Computed values

- Si(100)-(2×1) with the dangling bond of every dimer atom saturated by one H, Cl atom (bonded to Si of the surface) of reacted PCl3 (split into Cl2P (on Si) and Cl (on Si)), coverage 0.85 per nm²: HSE06 ΔSCF on r2SCAN+rVV10 geometries (remark: not checked against measurements; other products may be lower) Cl 2p3/2 binding energy shift relative to Cl bonded to P in gas-phase PCl₃ -2.49 eV
- Ru(0001) surface with a 1/4 ML p(2×2) oxygen adlayer in hcp hollow sites, Cl atom (bonded to Si, and to Ru of the surface) of intact adsorbed SiH3Cl, coverage 0.99 per nm²: RPBE ΔSCF on r2SCAN+rVV10 geometries (remark: not checked against measurements; at best metastable, as a reacted form is lower) Cl 2p3/2 binding energy shift relative to Cl bonded to Si in gas-phase SiH₃Cl (work function of the adsorbate-free surface added) -1.21 eV
- bare α-Al₂O₃ (0001) substrate, Cl atom (bonded to Si; one of 3 alike) of intact adsorbed SiCl4, coverage 0.73 per nm²: PBEsol ΔSCF on r2SCAN+rVV10 geometries (remark: not checked against measurements; at best metastable, as a reacted form is lower) Cl 2p3/2 binding energy shift relative to Cl bonded to Si in gas-phase SiCl₄ -0.45 eV
- clean (111) surface of copper, Cl atom (bonded to 3 Cu of the surface; one of 3 alike) of reacted PCl3 (split into P (on Cu) and 3 × Cl (on Cu)), coverage 1.14 per nm²: r2SCAN ΔSCF on r2SCAN+rVV10 geometries (remark: not checked against measurements; other products may be lower) Cl 2p3/2 binding energy shift relative to Cl bonded to P in gas-phase PCl₃ (work function of the adsorbate-free surface added) -3.31 eV, initial-state part of BE(Cl 2p3/2) + Φ(adsorbate-free surface) − BE(2p3/2 of P-bonded Cl in PCl₃ gas) -0.44 eV, screening term in ΔEB(Cl 2p3/2) relative to P-bound Cl in PCl₃(g), with the adsorbate-free work function φ added to the Fermi-referenced EB -2.87 eV
- clean (111) surface of iridium, Cl atom (in Cl3Hf; bonded to Hf; one of 2 alike) of the adsorbed product of the step HfCl4 → HfCl3* + Cl*, coverage 0.98 per nm²: PBEsol ΔSCF on r2SCAN+rVV10 geometries (remark: not checked against measurements; the product may have lower forms) Cl 2p3/2 binding energy shift relative to Cl bonded to Hf in gas-phase HfCl₄ (work function of the adsorbate-free surface added) -2.29 eV
- bare (110) face of NiAl, Cl atom (bonded to Al and Ni of the surface) of reacted PCl3 (split into P (on Al and Ni) and 3 × Cl (on Al and Ni)), coverage 1.08 per nm²: RPBE ΔSCF on r2SCAN+rVV10 geometries (remark: not checked against measurements; other products may be lower) Cl 2p3/2 binding energy shift relative to Cl bonded to P in gas-phase PCl₃ (work function of the adsorbate-free surface added) -3.18 eV
- Mo(110)-(2×1) with 0.5 ML of O in threefold hollow sites, Cl atom (in Cl3Ti; bonded to Ti, and to 2 Mo of the surface) of the adsorbed product of the step TiCl4 → TiCl3* + Cl*, coverage 0.89 per nm²: PBEsol ΔSCF on r2SCAN+rVV10 geometries (remark: not checked against measurements; the product may have lower forms) Cl 2p3/2 binding energy shift relative to Cl bonded to Ti in gas-phase TiCl₄ (work function of the adsorbate-free surface added) -2.10 eV
- pristine NiSi(010) in the Pnma setting with b as the smallest lattice parameter, Cl atom (in Cl4Mo; bonded to Mo, and to 2 Ni of the surface) of reacted MoCl5 (split into Cl4Mo (on Ni and Si) and Cl (on Si)), coverage 0.89 per nm²: RPBE ΔSCF on r2SCAN+rVV10 geometries (remark: not checked against measurements; the thin slab distorts; the surface is metastable, as it has a lower form; other products may be lower) Cl 2p3/2 binding energy shift relative to Cl bonded to H in gas-phase HCl (work function of the adsorbate-free surface added) -4.39 eV
- β-Si₃N₄(0001) termination carrying 6.0 NH₂ + 6.0 NH per nm², Cl atom (bonded to Si; accepting an H bond from N; one of 2 alike) of intact adsorbed SiCl4, coverage 0.67 per nm²: HSE06 ΔSCF on r2SCAN+rVV10 geometries (remark: not checked against measurements) Cl 2p3/2 binding energy shift relative to Cl bonded to Si in gas-phase SiCl₄ -4.09 eV
- pristine monoclinic HfO₂(001), Cl atom (in Cl3Ti; bonded to Ti, and to Hf of the surface) of reacted TiCl4 (split into Cl3Ti (on Hf and O) and Cl (on Hf)), coverage 0.95 per nm²: r2SCAN ΔSCF on r2SCAN+rVV10 geometries (remark: not checked against measurements; the surface is metastable, as it has a lower form; other products may be lower) Cl 2p3/2 binding energy shift relative to Cl bonded to Ti in gas-phase TiCl₄ -1.47 eV, initial-state term of ΔEB(Cl 2p3/2) relative to Cl attached to Ti in TiCl₄ gas -0.32 eV, final-state contribution to the Cl 2p3/2 core-level shift relative to Cl bonded to Ti in gas-phase TiCl₄ -1.15 eV
- amorphous InGaZnO4 with 6.9 OH per nm², Cl atom (bonded to In, and to In of the surface) of intact adsorbed InCl3, coverage 0.86 per nm²: HSE06 ΔSCF on r2SCAN+rVV10 geometries (remark: not checked against measurements; one small patch, and a learned potential made the glass; the surface is metastable, as it has a lower form; partly dissociated, with a bond stretched by over 18%; a bond of the surface opens) Cl 2p3/2 binding energy shift relative to Cl bonded to In in gas-phase InCl₃ -2.25 eV
- amorphous SiO₂ bearing 4.1 OH groups per square nanometer, Cl atom (in a molecule with no bond to the surface; bonded to Si; accepting an H bond from O; one of 3 alike) of intact adsorbed Si(nPr)Cl3, coverage 0.69 per nm²: HSE06 ΔSCF on r2SCAN+rVV10 geometries (remark: not checked against measurements; one small patch, and a learned potential made the glass; the surface is metastable, as it has a lower form) core-level Cl 2p3/2 binding-energy shift (relative to Cl bonded to Si in gaseous Si(nPr)Cl3) -0.25 eV
- bare (110) face of RuAl, Cl atom (bonded to Mo, and to 2 Ru of the surface; one of 2 alike) of intact adsorbed MoOCl4, coverage 1.00 per nm²: PBEsol ΔSCF on r2SCAN+rVV10 geometries (remark: not checked against measurements; at best metastable, as a reacted form is lower) Cl 2p3/2 binding energy shift relative to Cl bonded to Mo in gas-phase MoOCl₄ (work function of the adsorbate-free surface added) -2.02 eV
- bare Ge(100), with buckled dimers (p(2×2)), Cl atom (bonded to Ge of the surface) of reacted BCl3 (split into BCl2 (on Ge) and Cl (on Ge)), coverage 0.78 per nm²: HSE06 ΔSCF on r2SCAN+rVV10 geometries (remark: not checked against measurements; other products may be lower) Cl 2p3/2 binding energy shift relative to Cl bonded to B in gas-phase BCl₃ -3.86 eV
- AlN(0001) with NH₃ adsorbed on a quarter of the first-layer Al atoms and NH₂ on all the others, Cl atom (in Cl5Si2; bonded to Si; one of 5 alike) of reacted Si2Cl6 (split into Cl5H2NSi2 (with NH2 from the slab, with no bond to the surface) and Cl (on Al)), coverage 1.00 per nm²: r2SCAN ΔSCF on r2SCAN+rVV10 geometries (remark: not checked against measurements; the slab has an unscreened polarization field; other products may be lower) Cl 2p3/2 binding energy shift relative to Cl bonded to Si in gas-phase Si₂Cl₆ -1.85 eV, initial-state term of ΔEB(Cl 2p3/2) relative to Cl attached to Si in Si₂Cl₆ gas -1.07 eV, final-state contribution to the Cl 2p3/2 core-level shift relative to Cl bonded to Si in gas-phase Si₂Cl₆ -0.78 eV
- clean (0001) surface of cobalt, Cl atom (bonded to 3 Co of the surface; one of 2 alike) of reacted AlCl3 (split into AlCl (on Co) and 2 × Cl (on Co)), coverage 1.19 per nm²: r2SCAN ΔSCF on r2SCAN+rVV10 geometries (remark: not checked against measurements; other products may be lower) Cl 2p3/2 binding energy shift relative to Cl bonded to Al in gas-phase AlCl₃ (work function of the adsorbate-free surface added) -2.76 eV, initial-state part of BE(Cl 2p3/2) + Φ(adsorbate-free surface) − BE(2p3/2 of Al-bonded Cl in AlCl₃ gas) 0.63 eV, screening term in ΔEB(Cl 2p3/2) relative to Al-bound Cl in AlCl₃(g), with the adsorbate-free work function φ added to the Fermi-referenced EB -3.39 eV
- bare monoclinic ZrO2(-111), Cl atom (in Cl3Hf; bonded to Hf, and to Zr of the surface; Cl-Hf 2.49 Å, Cl-surface Zr 2.81 Å) of the adsorbed product of the step HfCl4 → HfCl3* + Cl*, coverage 0.75 per nm²: HSE06 ΔSCF on r2SCAN+rVV10 geometries (remark: not checked against measurements; the product may have lower forms) Cl 2p3/2 binding energy shift relative to Cl bonded to Hf in gas-phase HfCl₄ -1.89 eV